tetragonal BaLa2ZnS5 [I4/mcm, tetragonal] | r2SCAN+rVV10 | density 4.93 g/cm3 | decomposition energy (negative if stable) -24 meV atom⁻¹ | cohesive energy Ec 5.29 eV per atom